Calculated properties

trigonal GaAlNAs in No. 156 by PET-MAD-S 1.6 (machine-learned potential) => volume 16.5 Å³ per atom
B1 NaCl, +1% uniaxial deformation along [001] by PBEsol => energy relative to the unstrained cell 0.188 meV/atom, uniaxial stress, positive in tension 0.497 GPa